* ilmenite-type ZnTiO3 (space group R-3), +3% biaxial strain in the (0001) plane: rigid-ion Morse (force field) atomic volume 10.8 A^3/atom
* NiPbCl6 (space group R-3): GGA-PBEsol elastic stiffness constant C33 52.36 GPa, elastic stiffness constant C44 16.88 GPa, Hill-averaged Poisson ratio 0.330, polycrystalline longitudinal sound velocity 3.195 km/s, shear sound speed (polycrystalline) 1.611 km/s, θD from elastic constants 188.7 K